{"compound": "AgCd2InS4", "space_group": "I-42m, No. 121", "system": "under 3 GPa pressure", "method": "PBE0", "volume [Å³ per atom]": 24.0}
{"compound": "ordered Mg0.75Zn0.25O", "space_group": "Imm2, No. 44", "system": "under 12 GPa pressure", "method": "BEEF-vdW", "volume [Å³ per atom]": 10.7}